formula, system, theory, remark, quadrupole coupling eQVzz/h of ⁹Be [MHz]
4H-SiC, "Be(Si)–Sc(Si), 4H polytype, charge 0, spin 1/2, on the quasi-cubic site of Si and the quasi-cubic site of Si, about C1 symmetry, nucleus: Be with 4 C at 1.76 to 1.91 Å, part of the defect, 1.91 Å from the atom with the most spin", PBEsol on HSE06 geometries, "the sign means little, as η is near 1", 1.35